Simulation summary

| formula | space group | theory | remark | top optical phonon [cm-1] |
|---|---|---|---|---|
| Ca3P2 | C2/m | r2SCAN+rVV10 | without LO-TO splitting | 342 |